compound & space group & expt. & functional & remark & enthalpy of formation [eV atom⁻¹] \\
\hline
MnRh₂SeO₈ & P2/m & - & OFR2 & doubtful: it includes the strain energy of another functional's geometry & -1.04 \\
Fe₃GaTl₂ & P4/mmm & - & MACE-MPA-0 (machine-learned potential) & - & 0.44 \\
PbO₂ & I4₁/amd & PbO2 (tetragonal, P42/mnm): formation enthalpy -277 kJ/mol & HSE06 & - & -0.69 \\
C₃₀H₃₆Br₂N₂S₄ & P1̄ & - & LDA & doubtful: it relaxed to a cell whose proportions differ from the given one's by over 8% & -0.12 \\